crystal, space group, functional, "energy of mixing ΔE_mix (reference states: HfSe and HfTe, both in space group I41md) [meV/atom]"
Hf4Te3Se, "C2, No. 5", DFT (r2SCAN), 39.04